We ran r2SCAN+rVV10 on ordered TiGa₀.₂Al₀.₈ (P4/mmm, tetragonal) (remark: doubtful: it includes the strain energy of another functional's geometry) and found that its formation energy is -0.47 eV/atom.
We ran PET-OMat-S (machine-learned potential) on Zn₃RhSc₂ (R3̄m, rhombohedral) and found that its lowest optical phonon at the zone centre (negative if imaginary) is 63.68 cm⁻¹.
When double perovskite TiLa₂MgO₆ is calculated with r2SCAN+rVV10, the theoretical band gap is 3.74 eV.
We ran SG4 on Ga₂AlPAs₂ (I4̄m2, tetragonal) and found that its hole mass (harmonic mean over directions) is 0.171 m_e.
When Ga₂Al₂NbZr (Imm2, orthorhombic) is calculated with SCAN+rVV10, the volume is 16.1 Å³/atom.
We ran r2SCAN meta-GGA on AuYSTe (R3̄m, rhombohedral) and found that its volume is 25.5 Å³/atom.
We ran r2SCAN meta-GGA on PtNbTa₂ (Fm3̄m, cubic) and found that its density is 15.85 g/cm³, its mean distance to the nearest neighbour is 2.807 Å, its lattice constant a is 6.482 Å and its mean distance from the Pt site to its 8 nearest neighbours is 2.807 Å.
We ran DFT (PBEsol) on CaRu2GeAs (I4mm) (+1% biaxial strain in the (100) plane, other dimensions held) (remark: without LO-TO splitting) and found that its highest zone-center phonon frequency is 281 cm-1.
We ran r2SCAN meta-GGA on AlGa₂N₂Sb (Cm, monoclinic) and found that its lowest optical phonon at the zone centre (negative if imaginary) is 71.95 cm⁻¹.
When PtCa₂O₄ (Pbam, orthorhombic) is calculated with MACE-MPA-0 (machine-learned potential), the shear modulus (Hill average) is 50.67 GPa, the Young's modulus (Hill average) is 131.8 GPa, the Poisson's ratio (Hill average) is 0.301, the longitudinal speed of sound in a polycrystal is 5.332 km/s, the transverse speed of sound in a polycrystal is 2.846 km/s and the elastic Debye temperature is 404.0 K.
We ran DFT-LDA on BaLaMg2 (P4/mmm) and found that its theoretical band gap is 0.00 eV.
We ran HSE06 hybrid DFT on AgSc3As2Se2 (P-4m2) and found that its formation energy is -1.13 eV/atom.